Computed values

- V<sub>5</sub>Se<sub>4</sub>S<sub>4</sub> in C2/m: r²SCAN ratio of bulk modulus to shear modulus 1.46, longitudinal sound velocity v<sub>L</sub> 5.33 km s⁻¹, S-wave velocity V<sub>S</sub> 3.19 km s⁻¹, mean acoustic wave velocity 3.53 km s⁻¹, T<sub>D</sub> 395 K, κ<sub>L</sub>,min 0.92 W/mK
- Mg<sub>5</sub>Ga in Amm2: r²SCAN (remark: metallic, and in good metals electrons carry most of the heat) ratio of bulk modulus to shear modulus 2.64, longitudinal sound velocity v<sub>L</sub> 5.10 km s⁻¹, S-wave velocity V<sub>S</sub> 2.56 km s⁻¹, mean acoustic wave velocity 2.87 km s⁻¹, T<sub>D</sub> 309 K, κ<sub>L</sub>,min 0.74 W/mK
- Sr<sub>2</sub>InTaO<sub>6</sub> in Fm-3m: r²SCAN ratio of bulk modulus to shear modulus 1.92, longitudinal sound velocity v<sub>L</sub> 6.39 km s⁻¹, S-wave velocity V<sub>S</sub> 3.54 km s⁻¹, mean acoustic wave velocity 3.95 km s⁻¹, T<sub>D</sub> 492 K, κ<sub>L</sub>,min 1.3 W/mK
- CaFe<sub>3</sub>O(PO<sub>4</sub>)<sub>3</sub> in P2<sub>1</sub>/m: r²SCAN+U ratio of bulk modulus to shear modulus 2.10, longitudinal sound velocity v<sub>L</sub> 6.90 km s⁻¹, S-wave velocity V<sub>S</sub> 3.73 km s⁻¹, mean acoustic wave velocity 4.16 km s⁻¹, T<sub>D</sub> 541 K, κ<sub>L</sub>,min 1.5 W/mK
- Ni<sub>21</sub>Sn<sub>2</sub>P<sub>6</sub> in Fm-3m: r²SCAN (remark: metallic, and in good metals electrons carry most of the heat) ratio of bulk modulus to shear modulus 3.32, longitudinal sound velocity v<sub>L</sub> 5.89 km s⁻¹, S-wave velocity V<sub>S</sub> 2.73 km s⁻¹, mean acoustic wave velocity 3.08 km s⁻¹, T<sub>D</sub> 406 K, κ<sub>L</sub>,min 1.2 W/mK
- CaAl<sub>2</sub>Ge<sub>2</sub>O<sub>8</sub> in P-3: r²SCAN ratio of bulk modulus to shear modulus 2.38, longitudinal sound velocity v<sub>L</sub> 6.75 km s⁻¹, S-wave velocity V<sub>S</sub> 3.50 km s⁻¹, mean acoustic wave velocity 3.92 km s⁻¹, T<sub>D</sub> 488 K, κ<sub>L</sub>,min 1.3 W/mK
- GaGeS<sub>3</sub> in C2/m: r²SCAN+rVV10 ratio of bulk modulus to shear modulus 1.65, longitudinal sound velocity v<sub>L</sub> 3.59 km s⁻¹, S-wave velocity V<sub>S</sub> 2.08 km s⁻¹, mean acoustic wave velocity 2.31 km s⁻¹, T<sub>D</sub> 246 K, κ<sub>L</sub>,min 0.55 W/mK
- ScAuAl in P-62m: r²SCAN (remark: metallic, and in good metals electrons carry most of the heat) ratio of bulk modulus to shear modulus 3.38, longitudinal sound velocity v<sub>L</sub> 4.49 km s⁻¹, S-wave velocity V<sub>S</sub> 2.07 km s⁻¹, mean acoustic wave velocity 2.33 km s⁻¹, T<sub>D</sub> 262 K, κ<sub>L</sub>,min 0.69 W/mK
- Sc<sub>2</sub>CSe in P6<sub>3</sub>/mmc: r²SCAN (remark: metallic, and in good metals electrons carry most of the heat) ratio of bulk modulus to shear modulus 1.39, longitudinal sound velocity v<sub>L</sub> 7.26 km s⁻¹, S-wave velocity V<sub>S</sub> 4.40 km s⁻¹, mean acoustic wave velocity 4.86 km s⁻¹, T<sub>D</sub> 570 K, κ<sub>L</sub>,min 1.4 W/mK
- Pb<sub>2</sub>Pd(SeO<sub>3</sub>)<sub>2</sub>Cl<sub>2</sub> in P2<sub>1</sub>/c: r²SCAN ratio of bulk modulus to shear modulus 2.51, longitudinal sound velocity v<sub>L</sub> 3.05 km s⁻¹, S-wave velocity V<sub>S</sub> 1.56 km s⁻¹, mean acoustic wave velocity 1.75 km s⁻¹, T<sub>D</sub> 197 K, κ<sub>L</sub>,min 0.49 W/mK
- La<sub>6</sub>GeAs<sub>5</sub> in C2/m: r²SCAN+rVV10 (remark: metallic, and in good metals electrons carry most of the heat) ratio of bulk modulus to shear modulus 1.97, longitudinal sound velocity v<sub>L</sub> 4.39 km s⁻¹, S-wave velocity V<sub>S</sub> 2.42 km s⁻¹, mean acoustic wave velocity 2.69 km s⁻¹, T<sub>D</sub> 259 K, κ<sub>L</sub>,min 0.54 W/mK
- Cu<sub>2</sub>MgSiS<sub>4</sub> in I-42m: r²SCAN ratio of bulk modulus to shear modulus 2.52, longitudinal sound velocity v<sub>L</sub> 6.02 km s⁻¹, S-wave velocity V<sub>S</sub> 3.07 km s⁻¹, mean acoustic wave velocity 3.44 km s⁻¹, T<sub>D</sub> 386 K, κ<sub>L</sub>,min 0.96 W/mK
- α-VTeO<sub>4</sub> in P2<sub>1</sub>/c: r²SCAN+U+rVV10 ratio of bulk modulus to shear modulus 1.41, longitudinal sound velocity v<sub>L</sub> 4.17 km s⁻¹, S-wave velocity V<sub>S</sub> 2.52 km s⁻¹, mean acoustic wave velocity 2.78 km s⁻¹, T<sub>D</sub> 353 K, κ<sub>L</sub>,min 0.93 W/mK
- CoGe(BO<sub>3</sub>)<sub>2</sub> in R-3: r²SCAN+U ratio of bulk modulus to shear modulus 1.88, longitudinal sound velocity v<sub>L</sub> 8.18 km s⁻¹, S-wave velocity V<sub>S</sub> 4.56 km s⁻¹, mean acoustic wave velocity 5.08 km s⁻¹, T<sub>D</sub> 734 K, κ<sub>L</sub>,min 2.3 W/mK
- Ni3B7O13I in F-43c: r²SCAN+U ratio of bulk modulus to shear modulus 1.72, longitudinal sound velocity v<sub>L</sub> 8.27 km s⁻¹, S-wave velocity V<sub>S</sub> 4.73 km s⁻¹, mean acoustic wave velocity 5.26 km s⁻¹, T<sub>D</sub> 750 K, κ<sub>L</sub>,min 2.3 W/mK
- K2Hg2(SO3)Cl4 in P21/m: r²SCAN ratio of bulk modulus to shear modulus 2.81, longitudinal sound velocity v<sub>L</sub> 2.78 km s⁻¹, S-wave velocity V<sub>S</sub> 1.37 km s⁻¹, mean acoustic wave velocity 1.54 km s⁻¹, T<sub>D</sub> 161 K, κ<sub>L</sub>,min 0.38 W/mK